Simulation summary

Crystal  Space group  Theory  Voigt–Reuss–Hill shear modulus [GPa]  Polycrystalline Young's modulus (Hill) [GPa]  Poisson's ratio from the Hill-averaged bulk and shear moduli  Longitudinal wave speed cL in a polycrystal [km/s]  Aggregate shear-wave velocity VS [km/s]  Debye temperature derived from elastic moduli [K]
orthorhombic CaPdNi intermetallic  Imma, No. 74  SevenNet-0 (machine-learned potential)  28.72  77.76  0.354  4.394  2.089  270.7